Computed values

With MACE-MPA-0+D3(BJ) (machine-learned potential), we obtain for trigonal K3ClBr2 in P-3m1, trigonal an elastic constant C44 of 12.69 GPa, a Poisson's ratio (Hill average) of 0.278, a longitudinal speed of sound in a polycrystal of 3.345 km/s, a transverse speed of sound in a polycrystal of 1.854 km/s and an elastic Debye temperature of 190.0 K.
Calculations on hexagonal Co4PdCu in P-6, hexagonal with EAM (force field) yield an elastic constant C44 of 50.42 GPa, a Poisson's ratio (Hill average) of 0.352, a longitudinal speed of sound in a polycrystal of 5.019 km/s, a transverse speed of sound in a polycrystal of 2.398 km/s and an elastic Debye temperature of 351.5 K.
With PET-OMat-S (machine-learned potential), we obtain for MoNb2AlC3 in R3m an elastic constant C44 of 8.53 GPa and a Poisson's ratio (Hill average) of 0.395.
Calculations on hexagonal SrFe2O6 in P63/mcm, hexagonal with N12 (remark: not the ground state) yield an elastic constant C44 of 36.60 GPa, a largest spin moment on one atom of 2.028 μB, a Poisson's ratio (Hill average) of 0.324, a longitudinal speed of sound in a polycrystal of 6.174 km/s, a transverse speed of sound in a polycrystal of 3.152 km/s and an elastic Debye temperature of 456.5 K.
With MACE-MPA-0 (machine-learned potential), we obtain for trigonal ordered Sn0.5Ge0.125Si0.375 in P3m1, trigonal an elastic constant C44 of 26.17 GPa, a Poisson's ratio (Hill average) of 0.322, a Vickers hardness (empirical estimate) of 3.309 GPa, a longitudinal speed of sound in a polycrystal of 4.207 km/s, a transverse speed of sound in a polycrystal of 2.155 km/s and an elastic Debye temperature of 237.3 K.
Calculations on tetragonal YScIn2N4 in I-4m2, tetragonal with PET-MAD-S 1.6 (machine-learned potential) yield an elastic constant C44 of 123.2 GPa, a Poisson's ratio (Hill average) of 0.259, a longitudinal speed of sound in a polycrystal of 6.933 km/s, a transverse speed of sound in a polycrystal of 3.954 km/s and an elastic Debye temperature of 559.0 K.
Calculations on tetragonal V2CrMo in P4/mmm, tetragonal (keeping the V2CrMn lattice) with PET-OMat-S (machine-learned potential) yield an elastic constant C44 of 52.37 GPa, a Poisson's ratio (Hill average) of 0.394, a longitudinal speed of sound in a polycrystal of 7.234 km/s, a transverse speed of sound in a polycrystal of 3.021 km/s and an elastic Debye temperature of 443.1 K.
With MACE-MPA-0 (machine-learned potential), we obtain for tetragonal Pd2AgSn in P4/mmm, tetragonal an elastic constant C44 of 38.85 GPa, a Poisson's ratio (Hill average) of 0.352, a longitudinal speed of sound in a polycrystal of 3.823 km/s, a transverse speed of sound in a polycrystal of 1.828 km/s and an elastic Debye temperature of 235.8 K.